Calculated properties

* Rb₃AgNp₂S₆ (rubidium silver neptunium sulfide) [C2/m]: r2SCAN+rVV10 dNN(Np–S) 2.71 Å, dNN(Ag–S) 2.83 Å, dNN(Rb–S) 3.23 Å
* CaCuMg₃₀O₃₂ (calcium copper magnesium oxide) [P4/mmm]: r2SCAN+U dNN(Cu–O) 1.96 Å, dNN(Mg–O) 2.02 Å, dNN(Ca–O) 2.22 Å
* CeAgH₂Br₈ [P1̄]: r2SCAN+rVV10 dNN(H–Br) 1.45 Å, dNN(Ag–Br) 2.64 Å, dNN(Ce–Br) 2.74 Å
* Mn3CrSn2(PO4)6 [P1]: r2SCAN+U dNN(P–O) 1.49 Å, dNN(Mn–O) 1.89 Å, dNN(Cr–O) 1.92 Å, dNN(Sn–O) 2.06 Å
* Sc2MgRh4Ga [P4/mmm]: r2SCAN dNN(Rh–Ga) 2.68 Å, dNN(Sc–Rh) 2.68 Å, dNN(Mg–Rh) 2.72 Å
* LuAg6O8Cl [Fm-3m]: r2SCAN dNN(Ag–O) 2.07 Å, dNN(Lu–O) 2.34 Å, dNN(Ag–Cl) 3.49 Å
* Pt-Cu-Au compound PtCu₂Au₂ [Cmmm]: r2SCAN dNN(Pt–Cu) 2.62 Å, dNN(Cu–Au) 2.69 Å
* Ca₂SiO₃Cl₂ [I4/m]: r2SCAN dNN(Si–O) 1.60 Å, dNN(Ca–O) 2.31 Å, dNN(Ca–Cl) 2.79 Å
* RbY5Se8 [C2/m]: r2SCAN+rVV10 dNN(Y–Se) 2.78 Å, dNN(Rb–Se) 3.69 Å
* Zn₄As₂Se [Cmcm]: r2SCAN dNN(Zn–As) 2.36 Å, dNN(Zn–Se) 2.42 Å
* Ba₂MgPd₃Sb₄ (barium magnesium palladium antimonide) [P4̄m2]: r2SCAN+rVV10 dNN(Pd–Sb) 2.71 Å, dNN(Mg–Sb) 2.83 Å, dNN(Ba–Sb) 3.59 Å
* BaAg₂GeSe₂S₂ [C2]: r2SCAN+rVV10 dNN(Ge–S) 2.22 Å, dNN(Ge–Se) 2.36 Å, dNN(Ag–S) 2.52 Å, dNN(Ag–Se) 2.55 Å, dNN(Ba–S) 3.29 Å
* RaBe₃O₄ (radium beryllium oxide) [P6̄2c]: r2SCAN dNN(Be–O) 1.56 Å, dNN(Ra–O) 2.71 Å
* Ni-Cu-Sn compound NiCuSn₂ [Pmma]: r2SCAN Cu–Cu nearest-neighbor distance 2.51 Å, dNN(Ni–Sn) 2.54 Å
* C₂₂H₂₄O₆S₂ [P1̄]: r2SCAN+rVV10 dNN(C–H) 1.08 Å, dNN(C–O) 1.21 Å, C–C nearest-neighbor distance 1.39 Å, dNN(C–S) 1.81 Å
* Sr-Zn-Sn compound Sr₃Zn₂Sn₂ [Immm]: r2SCAN Zn–Zn nearest-neighbor distance 2.47 Å, dNN(Zn–Sn) 2.69 Å, dNN(Sr–Zn) 3.34 Å
* Sc5Ag [Cm]: r2SCAN dNN(Sc–Ag) 2.87 Å, Sc–Sc nearest-neighbor distance 3.11 Å
* Ba-Pt-Zn compound Ba₃Pt₄Zn₇ [C2/m]: r2SCAN dNN(Pt–Zn) 2.52 Å, Zn–Zn nearest-neighbor distance 2.52 Å, dNN(Ba–Pt) 3.16 Å, dNN(Ba–Zn) 3.26 Å
* La₇Y₅Nb₄O₂₈ (lanthanum yttrium niobium oxide) [Pm]: r2SCAN dNN(Nb–O) 1.95 Å, dNN(Y–O) 2.19 Å, dNN(La–O) 2.29 Å
* Rb₂CaCe₂S₆ (rubidium calcium cerium sulfide) [C2/m]: r2SCAN+rVV10 dNN(Ce–S) 2.73 Å, dNN(Ca–S) 2.83 Å, dNN(Rb–S) 3.34 Å
* KDyS2 [R-3m]: r2SCAN+rVV10 dNN(Dy–S) 2.75 Å, dNN(K–S) 3.16 Å
* Y8P3Te4S [R-3m]: r2SCAN+rVV10 dNN(Y–P) 2.77 Å, dNN(Y–S) 2.81 Å, dNN(Y–Te) 3.10 Å
* RbGd2CuSeS3 [Cmcm]: r2SCAN dNN(Cu–S) 2.33 Å, dNN(Cu–Se) 2.45 Å, dNN(Gd–S) 2.75 Å, dNN(Rb–Se) 3.28 Å
* stibiopalladinite (Pd₅Sb₂): r2SCAN dNN(Pd–Sb) 2.62 Å
* Rh-Ir-Ga compound RhIrGa₄ [I4₁/amd]: r2SCAN dNN(Rh–Ga) 2.53 Å, dNN(Ir–Ga) 2.54 Å
* CuPdSe₄ (copper palladium selenide) [P2/c]: r2SCAN dNN(Cu–Se) 2.40 Å, Se–Se nearest-neighbor distance 2.44 Å, dNN(Pd–Se) 2.46 Å
* C₁₀H₁₂IN₃ [P1̄]: r2SCAN+rVV10 dNN(C–H) 1.08 Å, N–N nearest-neighbor distance 1.31 Å, dNN(C–N) 1.37 Å, dNN(H–I) 2.90 Å
* Co-Ni-Pt compound Co₂NiPt [Pmm2]: r2SCAN dNN(Co–Ni) 2.44 Å, Co–Co nearest-neighbor distance 2.47 Å, dNN(Ni–Pt) 2.59 Å
* Sc₃Si (scandium silicide) [P4₂/n]: r2SCAN dNN(Sc–Si) 2.77 Å
* Sr₂CrO₃Cl [P4/nmm]: r2SCAN+U dNN(Cr–O) 1.88 Å, dNN(Sr–O) 2.44 Å, dNN(Cr–Cl) 2.95 Å
* NaRuO₄ (sodium ruthenium oxide) [I4₁/a]: r2SCAN dNN(Ru–O) 1.73 Å, dNN(Na–O) 2.48 Å
* CrPd6Cu [P4/mmm]: r2SCAN dNN(Pd–Cu) 2.72 Å, Pd–Pd nearest-neighbor distance 2.72 Å, dNN(Cr–Pd) 2.73 Å